Computed values

[r2SCAN+rVV10] otherwise H-covered Si(001)-2×1, reaction Si3H8(g) → SiH(SiH3)2* + H* (dissociative adsorption) at the two atoms of one dimer (bare Si and bare Si), 2.36 nm² cell: zero-point vibrational energy (ZPVE) correction to the barrier height, measured from the adsorbed state = -0.04 eV, ΔE_ZPE of the TS with respect to the separated reactants = -0.01 eV, change in zero-point energy on adsorption, before reaction = 0.03 eV, ΔE_ZPE of the product state, referenced to the separated reactants = 0.05 eV
[r2SCAN+rVV10] Pt(MeCp)Me3 adsorbed on bare monoclinic ZrO2(-111), non-dissociative adsorption, θ = 0.75 nm⁻²: d_min(H_ads-Zr_surf) = 2.50 Å, largest-magnitude change in Pt-C bond length on adsorption (signed) = -0.031 Å, largest-magnitude change in C-H bond length on adsorption (signed) = 0.011 Å
[RPBE] O at the Σ = 9 (221)[1-10] symmetric tilt grain boundary in fcc Rh, 1.15 solute atoms/nm² (remark: the same calculation in r2SCAN missed its lab check): energy change on moving the solute from its most stable bulk Rh site to the most stable segregation site (negative if bound) = -0.96 eV
[r2SCAN on HSE06 geometries] rocksalt magnesium oxide, complex of an oxygen monovacancy and a magnesium monovacancy, charge +1, spin 1/2, about C4v symmetry, nucleus: Mg with 6 O at 2.00 to 2.24 Å, 2.24 Å from the atom with the most spin: ²⁵Mg NQCC = 4.36 MHz, Voronoi spin population of the atom = 0.005 electrons
[ωB97X-D3(BJ)] transition state of the gas-phase reaction MoH2Cp2 + C6H5OH → MoH(OC6H5)Cp2 + H2, singlet path; second reactant: a molecular model of a phenolic hydroxyl; surface modeled: an oxidised carbon mask, or a resist: abs(ν_imag) = 644 cm⁻¹, length of the additional Mo-H bond between the two reactants = 2.39 Å, Mo-H Mayer bond order (extra bond between the reactants) = 0.17, sum of Hirshfeld charges on the atoms of the first reactant = 0.53 e
[HSE06 at r2SCAN's lattice] Si2N2O (Cmc21), interstitial H, charge -1, C1 symmetry, local vibrational mode: the highest of 2, mainly a stretch of Si-H: harmonic wavenumber = 1996 cm⁻¹
[r2SCAN ΔSCF] amorphous InGaZnO4 generated with a cooling rate of 3 K/ps, Ga atom (with a share of the trapped electrons; neighbours O at 1.85, 2.04 and 2.09 Å; nearest metal Zn at 2.61 Å; 1.56 Å from the defect) at an O vacancy holding one H (charge -1; as H on metal; the missing O was bonded to 2 Ga and 1 Zn; nearest metals Ga at 1.6 Å, Zn at 1.7 Å, Ga at 2.1 Å, Ga at 3.1 Å and Zn at 3.5 Å) (remark: not checked against measurements; a learned potential made the glass; it may ionize in a larger cell; metals trap two of the electrons, and in HSE06 such forms are almost never as stable as charge +1; without the cell's charged background, about 0.2 eV higher per unit of positive charge): Ga 2p chemical shift in binding energy, referenced to the average of all Ga sites in the defect-free film = -0.54 eV
[rev-vdW-DF2] amorphous SiO2 with a surface OH density of 4.1 nm⁻², band of the bend of OH bonded to Si (mixed with the Si-O stretch of OH bonded to Si; motion of the slab's own bonds; one mode per cell) at the reacting site before the step O-H* + SiMe3(OEt) → O-SiMe3* + EtOH, slab model with a cell area of 1.5 nm² (remark: not checked against measurements; one small patch, and a learned potential made the glass; less sure, as it couples to atoms that were held): IIR per cell (E ⊥ surface) = 72 km/mol
[PBEsol] Ru(0001) (clean), band of the in-plane vibration of H bonded to three Ru (the higher in wavenumber of 2 such; one mode per cell) at the reacting site after the step EtSH → SEt* + H* (EtSH dissociates at a bond to H), slab model with a cell area of 1.0 nm² (remark: not checked against measurements; the product may have lower forms): IIR per cell (E ⊥ surface) = 0.4 km/mol
[B2GP-PLYP-D3(BJ)//ωB97X-D3(BJ)] gas-phase dissociative electron attachment e⁻ + tBuBr → CH3CBrCH3 + CH3⁻, parent molecule: tert-butyl bromide (remark: not checked against measurements): thermodynamic threshold energy at 0 K = 3.67 eV
[optB86b-vdW] a bilayer of α-In2Se3-type Ga2S3 (fourfold side up) on α-In2Se3-type Ga2S3 (fourfold side down) sliding from AbBcA BaCcB to AbBcA CbAaC stacking, sites lettered from the bottom, anions in capitals (remark: not checked against measurements; sensitive to the choice of valence shells; a change to the β form may be easier than sliding): E_barrier for interlayer sliding = 15.72 meV per unit cell, energy barrier per unit area for interlayer sliding = 1.393 meV/Å²
[transition-state theory on optB88-vdW//r2SCAN+rVV10] amorphous MoO3 with 4.1 OH per nm² (a model of molybdenum's native oxide), tricarbonyl(2,3-dimethylbutadiene)ruthenium adsorbed, 1.46 nm² cell (remark: not checked against measurements; an electron probably moves on adsorption; one patch of a glass that a learned potential made): Arrhenius activation energy for molecular desorption (250 °C) = 1.03 eV, lg(k_des/s⁻¹), molecular desorption, T = 150 °C = 6.3, lg(k_des/s⁻¹), molecular desorption, T = 250 °C = 8.7, lg(k_des/s⁻¹), molecular desorption, T = 350 °C = 10.2, lg(k_des/s⁻¹), molecular desorption, T = 450 °C = 11.4